Calculations on rhombohedral ScHfN2 (R-3m, rhombohedral) with r²SCAN yield a density of 9.104 g/cm³, a mean distance to the nearest neighbour of 2.248 Å, a lattice constant a of 3.189 Å, a lattice constant c of 15.63 Å and a mean distance from the Hf site to its 6 nearest neighbours of 2.240 Å.
Calculations on monoclinic InAl2P2Sb (Cm, monoclinic) with r²SCAN yield a density of 3.916 g/cm³, a mean distance to the nearest neighbour of 2.465 Å, a lattice constant a of 18.04 Å, a lattice constant b of 4.122 Å, a lattice constant c of 8.282 Å and a β of the conventional cell of 103.9 °.
With HSE06, we obtain for Rb2SiGeH6 (Pm) a density of 2.407 g/cm³, a mean distance to the nearest neighbour of 1.860 Å, a lattice constant a of 4.995 Å, a lattice constant c of 7.241 Å, a β of the conventional cell of 109.5 ° and a mean distance from Si to its 3 nearest neighbours of 1.540 Å.
With r²SCAN, we obtain for kesterite Ag2ZnGeS4 (I-4, tetragonal) a density of 4.659 g/cm³, a mean distance to the nearest neighbour of 2.327 Å, a lattice constant a of 5.743 Å, a lattice constant c of 10.42 Å and a mean distance from the Ge site to its 4 nearest neighbours of 2.234 Å. Experiment gives Ag2ZnGeS4 (tetragonal) a density of 4.6799 g/cm³ (calculated from X-ray cell).
Calculations on tetragonal CaPdN (P4/mmm, tetragonal) with r²SCAN yield a density of 5.462 g/cm³, a mean distance to the nearest neighbour of 2.130 Å, a lattice constant a of 3.545 Å, a lattice constant c of 3.883 Å and a mean distance from the Pd site to its 2 nearest neighbours of 1.941 Å.
Calculations on KHI2 (C2/c) with r²SCAN+rVV10 yield a density of 3.256 g/cm³, a mean distance to the nearest neighbour of 2.209 Å, a lattice constant a of 10.80 Å, a lattice constant b of 5.922 Å, a lattice constant c of 10.37 Å and a β of the conventional cell of 115.3 °.
With r²SCAN, we obtain for trigonal GaInAsN (P3m1, trigonal) a density of 5.962 g/cm³, a mean distance to the nearest neighbour of 2.236 Å, a lattice constant a of 3.734 Å, a lattice constant c of 18.92 Å and a mean distance from the N site to its 4 nearest neighbours of 2.188 Å.
Calculations on rutile niobium(IV) oxide with r²SCAN yield a density of 5.874 g/cm³, a mean distance to the nearest neighbour of 2.005 Å, a lattice constant a of 4.944 Å, a lattice constant c of 2.890 Å and a mean distance from the Nb site to its 6 nearest neighbours of 2.052 Å. In experiments on NbO2 (P42/mnm), the density is 5.9 g/cm³ (rutile type) and a = 4.84 Å (rutile).
With r²SCAN, we obtain for Ti7Cr (Cmmm) a density of 4.877 g/cm³, a mean distance to the nearest neighbour of 2.666 Å, a lattice constant a of 6.713 Å, a lattice constant b of 12.76 Å, a lattice constant c of 3.076 Å and a mean distance from the Ti site to its first shell of neighbours of 2.979 Å.
With r²SCAN, we obtain for trigonal Zr2MoC2N (P-3m1, trigonal) a density of 7.444 g/cm³, a mean distance to the nearest neighbour of 2.258 Å, a lattice constant a of 3.239 Å, a lattice constant c of 7.767 Å and a mean distance from the Mo site to its 6 nearest neighbours of 2.235 Å.
With r²SCAN, we obtain for orthorhombic TaNb4Mo (Cmmm, orthorhombic) a density of 10.23 g/cm³, a mean distance to the nearest neighbour of 2.792 Å, a lattice constant a of 3.265 Å, a lattice constant b of 13.91 Å, a lattice constant c of 4.636 Å and a mean distance from Nb to its 8 nearest neighbours of 2.843 Å.
Calculations on monoclinic Ba2Rh2Si3Ge3 (C2, monoclinic) with r²SCAN yield a density of 6.395 g/cm³, a mean distance to the nearest neighbour of 2.632 Å, a lattice constant a of 6.255 Å, a lattice constant b of 10.37 Å, a lattice constant c of 6.265 Å and a β of the conventional cell of 91.00 °.
With r²SCAN, we obtain for scheelite SrWO4 (I41/a) (remark: doubtful: two programs disagree under PBEsol) a density of 6.292 g/cm³. When SrWO4 (I41/a) is measured, the density is 6.35 g/cm³ (scheelite, calculated from X-ray cell).
Calculations on monoclinic Cd4AsP7 (P2, monoclinic) with r²SCAN yield a density of 4.503 g/cm³, a mean distance to the nearest neighbour of 2.351 Å, a lattice constant a of 4.508 Å, a lattice constant b of 7.713 Å, a lattice constant c of 7.862 Å and a β of the conventional cell of 90.24 °.
With HSE06, we obtain for monoclinic ScSbV2O8 (P2, monoclinic) a density of 2.718 g/cm³, a mean distance to the nearest neighbour of 1.738 Å, a lattice constant a of 5.560 Å, a lattice constant b of 6.713 Å, a lattice constant c of 6.497 Å and a β of the conventional cell of 92.36 °.
Calculations on rhombohedral Hf3STe5 (R3, rhombohedral) with r²SCAN+D3(BJ) yield a density of 7.459 g/cm³, a mean distance to the nearest neighbour of 2.724 Å, a lattice constant a of 6.787 Å, a lattice constant c of 20.18 Å and a mean distance from Te to its 3 nearest neighbours of 2.884 Å.
With r²SCAN, we obtain for tetragonal BeNaAgSiSe4 (I-4, tetragonal) a density of 4.377 g/cm³, a mean distance to the nearest neighbour of 2.371 Å, a lattice constant a of 6.150 Å, a lattice constant c of 9.705 Å, a mean distance from Ag to its 4 nearest neighbours of 2.741 Å and a mean distance from Na to its 4 nearest neighbours of 2.779 Å.
Calculations on tetragonal NbW5Ta2 (I4/mmm, tetragonal) with r²SCAN yield a density of 17.25 g/cm³, a mean distance to the nearest neighbour of 2.780 Å, a lattice constant a of 6.419 Å, a lattice constant c of 6.422 Å and a mean distance from the Ta site to its 8 nearest neighbours of 2.780 Å.
Calculations on trigonal BaCu2Te2 (P-3m1, trigonal) with HSE06 yield a density of 6.243 g/cm³, a mean distance to the nearest neighbour of 2.832 Å, a lattice constant a of 4.532 Å, a lattice constant c of 7.769 Å and a mean distance from the Ba site to its 12 nearest neighbours of 3.633 Å.
With r²SCAN, we obtain for tetragonal Sc3LiAl2 (P4/mmm, tetragonal) a density of 2.714 g/cm³, a mean distance to the nearest neighbour of 2.930 Å, a lattice constant a of 3.333 Å, a lattice constant c of 10.78 Å and a mean distance from the Li site to its 8 nearest neighbours of 3.061 Å.
With r²SCAN, we obtain for orthorhombic Cd4HgTe5 (Imm2, orthorhombic) a density of 6.060 g/cm³, a mean distance to the nearest neighbour of 2.839 Å, a lattice constant a of 4.643 Å, a lattice constant b of 23.19 Å, a lattice constant c of 6.556 Å and a mean distance from the Hg site to its 4 nearest neighbours of 2.847 Å.
Calculations on rhombohedral Hf2B (R-3m, rhombohedral) with r²SCAN yield a density of 12.57 g/cm³, a mean distance to the nearest neighbour of 2.468 Å, a lattice constant a of 3.166 Å, a lattice constant c of 33.57 Å and a mean distance from the Hf site to its first shell of neighbours of 2.939 Å.
With r²SCAN, we obtain for KTlAgTaSe4 (I222) a density of 6.318 g/cm³, a mean distance to the nearest neighbour of 2.680 Å, a lattice constant a of 6.637 Å, a lattice constant b of 8.125 Å, a lattice constant c of 8.268 Å and a mean distance from the Ag site to its 4 nearest neighbours of 2.730 Å.
With r²SCAN, we obtain for hexagonal MgCd3B8 (P6/mmm, hexagonal) a density of 5.804 g/cm³, a mean distance to the nearest neighbour of 2.073 Å, a lattice constant a of 6.253 Å, a lattice constant c of 3.785 Å, a mean distance from Mg to its 12 nearest neighbours of 2.611 Å and a mean distance from Cd to its 12 nearest neighbours of 2.617 Å.
With r²SCAN, we obtain for Mg3Pt2ZnGa3 (P-62m) a density of 8.385 g/cm³, a mean distance to the nearest neighbour of 2.680 Å, a lattice constant a of 7.404 Å, a lattice constant c of 3.077 Å and a mean distance from the Zn site to its 9 nearest neighbours of 2.718 Å.
Calculations on rhombohedral Ti2Nb5 (R-3m, rhombohedral) with r²SCAN yield a density of 7.501 g/cm³, a mean distance to the nearest neighbour of 2.823 Å, a lattice constant a of 4.605 Å, a lattice constant c of 20.26 Å and a mean distance from the Ti site to its 8 nearest neighbours of 2.836 Å.
Calculations on Hf3ZrAu4Al4 (Imm2) with r²SCAN yield a density of 11.63 g/cm³, a lattice constant a of 4.416 Å, a lattice constant b of 12.86 Å, a lattice constant c of 7.656 Å, a mean distance from Zr to its 14 nearest neighbours of 3.054 Å and a mean distance from Hf to its 14 nearest neighbours of 3.040 Å.
With r²SCAN, we obtain for RbK2LuBr6 (R3) a density of 3.474 g/cm³, a mean distance to the nearest neighbour of 2.917 Å, a lattice constant a of 8.062 Å, a lattice constant c of 20.84 Å and a mean distance from the Lu site to its 6 nearest neighbours of 2.758 Å.
Calculations on orthorhombic YCoSn2 (Cmcm, orthorhombic) with r²SCAN yield a density of 7.798 g/cm³, a mean distance to the nearest neighbour of 2.720 Å, a lattice constant a of 4.235 Å, a lattice constant b of 10.77 Å, a lattice constant c of 7.195 Å and a mean distance from the Sn site to its 12 nearest neighbours of 3.083 Å.
Calculations on orthorhombic AuS2Cl (C222_1, orthorhombic) with HSE06+D3 yield a density of 4.885 g/cm³, a mean distance to the nearest neighbour of 2.156 Å, a lattice constant a of 8.212 Å, a lattice constant b of 10.93 Å, a lattice constant c of 4.490 Å and a mean distance from the Cl site to its 2 nearest neighbours of 2.466 Å.
Calculations on tetragonal Zr5GeTa2C2 (I4/mmm, tetragonal) with r²SCAN yield a density of 8.445 g/cm³, a mean distance to the nearest neighbour of 2.393 Å, a lattice constant a of 6.503 Å, a lattice constant c of 8.506 Å, a mean distance from Zr to its 2 nearest neighbours of 2.268 Å and a mean distance from Ge to its 2 nearest neighbours of 2.109 Å.
With r²SCAN, we obtain for monoclinic La6As2Se3S (C2, monoclinic) a density of 6.098 g/cm³, a mean distance to the nearest neighbour of 3.016 Å, a lattice constant a of 7.472 Å, a lattice constant b of 12.94 Å, a lattice constant c of 7.476 Å and a β of the conventional cell of 109.4 °.